compound	system	functional	remark	IR band intensity per simulation cell (sum over both field directions parallel to the surface) [km/mol]
α-cristobalite SiO2(101) with 4.9 single silanols per nm²	band of the bend of OH bonded to Si (mixed with the motion of the slab's own bonds; Si-O stretch of OH bonded to Si; the lower in wavenumber of 2 such; 2 modes per cell) at the reacting site before the step O-HfCl3* + N2H4 → O-HfCl2(NHNH2)* + HCl (earlier: HfCl4 binds at O-H and loses Cl as HCl), 1.6 nm² cell	GGA-PBEsol	not checked against measurements; less sure, as it couples to atoms that were held; rough, from few k-points	390